First-principles data

HSE gives Ag_Pd (12-fold site) in YPd5Al (space group No. 123) (1-in-20 replacement) a substitution energy of 0.72 eV.
PET-MAD-S 1.6 (machine-learned potential) predicts that Br substituting for Te (site 2 of 2) in Sn6S2SeTe3 (space group C2/m) (1 in 9) (remark: doubtful: the cells may differ in a second way, such as a distortion that only some of them made, so their differences needn't come from the stated change) has a substitution energy of -0.79 eV.